Calculations on an orthorhombic (Pca2_1) ZrO2(001) ferroelectric capacitor with Ta-terminated TaC(111) electrodes at zero bias (tFE = 8 cation layers, B1-TaC strained to the FE lattice, abrupt monodomain model, P vs. cubic fluorite) with PBEsol on r2SCAN+rVV10 geometries (remark: the same calculation in HSE06 missed its lab check) yield an electron barrier height for polarization directed away from the interface of 0.69 eV and an electron Schottky barrier height with polarization pointing toward the interface of 1.42 eV.
Calculations on a shorted capacitor of wurtzite Al0.86B0.14N (0001) between MoSi2(110) electrodes (8 cation planes thick, ordered alloy with zigzag chains of the rarer cation, tetragonal MoSi2 strained to fit the film, abrupt single-domain model) with PBEsol on r2SCAN+rVV10 geometries (remark: the same calculation in HSE06 missed its lab check; an electrode reconstructed) yield an electron barrier height for polarization directed away from the interface of 2.42 eV, an electron Schottky barrier height with polarization pointing toward the interface of 2.10 eV, a φBp at the interface where P points from the electrode into the film of 1.98 eV and a Schottky barrier for holes ΦBp (P toward the contact) of 2.30 eV.